First-principles data

Compound; Symmetry; Case; Functional; Remark; Result
clean TiN(100) surface; -; reaction pyridine → C5H4N* + H* (by C-H scission, with the H going to the surface's N), 1.16 nm² cell; RPBE//r2SCAN+rVV10; "not checked against measurements; its electronic state is in doubt"; reaction energy (from the separated reactants to the adsorbed products) 0.97 eV
H-covered Si(001)-2×1; -; reaction H(g) + H* → H2(g) (abstraction by a radical) at a surface Ge atom next to Ge, 2.36 nm² cell; r2SCAN+rVV10; not checked against measurements; "reaction energy (from the separated reactants to the separated products) -1.45 eV; reaction energy (from the separated reactants to the adsorbed products, before desorption) -1.47 eV; desorption energy of the gaseous product 0.02 eV"
amorphous indium-zinc oxide (1:2 In:Zn); -; O atom (bonded to 1 In and 3 Zn at 1.94 to 2.12 Å) (the 2nd highest in coupling of 3 such), defect-free, quenched sample 1; LAK on r2SCAN geometries; "such values missed their lab check; a learned potential made the glass; the sign means little, as η is near 1"; quadrupole coupling C_Q of ¹⁷O 1.68 MHz
Zn/Si co-doped rocksalt AlN with 25% Zn and 25% Si on the cation sites; -; stress-free, one quasi-random Al24Zn12Si12N48 cell; HSE06 on r2SCAN+rVV10 geometries; not checked against measurements; "highest filled level relative to the wurtzite phase's (aligned at the anions) -0.19 eV; lowest empty level relative to the wurtzite phase's (aligned at the anions) 0.02 eV"
free sheet of graphene; -; -; r2SCAN+rVV10; -; work function 4.27 eV
BN; F-43m; Cu on B's site, in its lowest form at each charge; HSE06; not checked against measurements; "change in formation energy at a hydrostatic volume change of -1.5% (charge -2, Fermi level at the valence band top) 390 meV; change in formation energy at a hydrostatic volume change of +1.5% (charge -2, Fermi level at the valence band top) -382 meV; change in formation energy at -2% biaxial strain in the (001) plane in the most favourable orientation (charge -2, Fermi level at the valence band top) 584 meV; change in formation energy at +2% biaxial strain in the (001) plane in the most favourable orientation (charge -2, Fermi level at the valence band top) -1174 meV; change in formation energy at -1% strain under uniaxial stress along [110] in the most favourable orientation (charge -2, Fermi level at the valence band top) 94 meV; change in formation energy at +1% strain under uniaxial stress along [110] in the most favourable orientation (charge -2, Fermi level at the valence band top) -300 meV"
non-crystalline Ga₂O₃; -; "Ga atom (neighbours O at 1.80, 1.84 and 1.90 Å; nearest metal Ga at 2.61 Å; 3.78 Å from the defect) at an O vacancy holding one H (charge 0; as H on metal; the missing O was bonded to 3 Ga; nearest metals Ga at 1.7 Å, Ga at 1.8 Å, Ga at 2.4 Å, Ga at 3.0 Å and Ga at 3.2 Å)"; HSE06 on r2SCAN geometries; "a learned potential made the glass; this form is never the stable one in HSE06"; "net s spin on the atom (in its PAW sphere) 0.063 electrons; net p spin on the atom (in its PAW sphere) 0.088 electrons; net d spin on the atom (in its PAW sphere) 0.020 electrons"
gaseous SnMe3(SiCl3)⁺; -; doublet, cation of: trimethyl(trichlorosilyl)tin; ωB97X-D3(BJ); -; "Sn-C distance (center to ligand) 2.110 Å; Sn-Si distance 2.809 Å; C-Sn-C angle 119 degrees; C-Sn-Si angle 97 degrees"